crystal  space group  system  functional  result
LiInTe2  I4/mcm  -  DFT (PBE)  hole effective mass (harmonic mean over directions) 0.448 mₑ
Ga2Se2Te  -  isolated sheet  DFT (PBE)  calculated energy band gap 0.0 eV